Calculated properties

At the PBEsol on HSE06 geometries level, a Vac(Al) center in wurtzite AlN (charge -1, spin 1, about Cs symmetry, nucleus: Al with 4 N at 1.86 to 1.90 Å, 1.89 Å from the atom with the most spin) shows a ²⁷Al nuclear quadrupole coupling constant (NQCC) of -4.30 MHz and a local spin population from Voronoi analysis of 0.005 electrons.
At the PBEsol on HSE06 geometries level, a Ge(Al) center in α-Al2O3 [R-3c, rhombohedral] (charge 0, spin 1/2, about C3 symmetry, nucleus: Al with 6 O at 1.84 to 1.99 Å, 3.46 Å from the atom with the most spin, mean of 3 alike) (remark: this charge is never the stable one) shows a ²⁷Al nuclear quadrupole coupling constant (NQCC) of -3.07 MHz and a local spin population from Voronoi analysis of 0.002 electrons.